Calculated properties

formula	space group	method	result
CuCo$_{3}$Sn$_{2}$S$_{8}$	Imm2, No. 44	r²SCAN	average QTAIM atomic volume of Cu 14.3 Å³; average QTAIM atomic volume of Co 11.1 Å³; average QTAIM atomic volume of Sn 14.2 Å³; average QTAIM atomic volume of S 21.6 Å³
CrV$_{5}$(PO$_{4}$)$_{6}$	P1, No. 1	r2SCAN+U	O 2p orbital occupancy per atom 5.0; band center ε_2p − E$_{VBM}$ of occupied O states -4.75 eV
Cr$_{2}$Te$_{4}$O$_{11}$	P2$_{1}$/c, No. 14	r2SCAN+U	K/μ 1.64; longitudinal acoustic velocity 4.57 km s⁻¹; shear wave velocity 2.65 km s⁻¹; mean sound velocity v$_{m}$ 2.94 km s⁻¹; Debye temperature θ$_{D}$ 354 K; minimum phonon thermal conductivity 0.90 W m⁻¹ K⁻¹
MoTeS	R3m, No. 160	r2SCAN+rVV10	electric field gradient (EFG) V$_{zz}$ at sulfur nuclei -4.85 ×10²¹ V/m²; sulfur electric field gradient (EFG) asymmetry parameter 0.00; magnitude of the S quadrupole coupling constant 8.14 MHz; highest zero-field quadrupole resonance frequency of the S nuclei 4.07 MHz
C$_{4}$H$_{7}$NO$_{6}$P$_{2}$S$_{2}$	P$\bar{1}$, No. 2	r2SCAN+rVV10	45 component of the elastic stiffness tensor in Voigt notation 1.9 GPa; 46 component of the elastic stiffness tensor in Voigt notation 7.6 GPa; 56 component of the elastic stiffness tensor in Voigt notation 2.4 GPa
MgMn$_{2}$O(PO$_{4}$)$_{2}$	Pnma, No. 62	r2SCAN+U	electric field gradient (EFG) V$_{zz}$ at magnesium nuclei 0.75 ×10²¹ V/m²; magnesium electric field gradient (EFG) asymmetry parameter 0.07; magnitude of the Mg quadrupole coupling constant 3.62 MHz; highest zero-field quadrupole resonance frequency of the Mg nuclei 1.08 MHz
VOCl$_{3}$	Pnma, No. 62	r2SCAN+rVV10	magnitude of the O quadrupole coupling constant 0.904 MHz; highest zero-field quadrupole resonance frequency of the O nuclei 0.271 MHz
ScPtGa$_{4}$	Cmcm, No. 63	r²SCAN	real dielectric function ε$_{1}$(633 nm) 0.02; Im(ε) at 633 nm 30